Computed values

[HSE06 hybrid DFT] HgNaF3 (No. 161), (11-20) surface, slab thickness = 11.7 Å: mean distance to the nearest neighbour = 2.190 Å, distance between the film's outermost nuclei = 10.51 Å, shortest distance between two atoms = 2.051 Å
[r2SCAN meta-GGA] AlIrBaO6 (No. 149), (11-20) surface, slab thickness = 10.1 Å: mean distance to the nearest neighbour = 1.914 Å, distance between the film's outermost nuclei = 10.97 Å, shortest distance between two atoms = 1.685 Å
[GGA-PBEsol] Ni4CoFe5, thin (110)-oriented layer, film thickness ca. 8 Å, Miller indices {310} in the underlying tetragonal lattice, Mn substitution at the outermost Fe positions: mean distance to the nearest neighbour = 2.422 Å, height between the outermost atoms = 7.245 Å, distance from a replaced site to the nearest atom of the rest of the film = 2.468 Å
[r2SCAN meta-GGA] Y2Fe3Al (P63/mmc), (10-10) surface, 4.5 Å film: mean distance to the nearest neighbour = 2.553 Å, distance between the film's outermost nuclei = 3.262 Å, shortest distance between two atoms = 2.288 Å